Be5CN2 (space group R-3m) was studied in r2SCAN, where its shear modulus equals 65 GPa and its Young's modulus (Y) equals 176 GPa.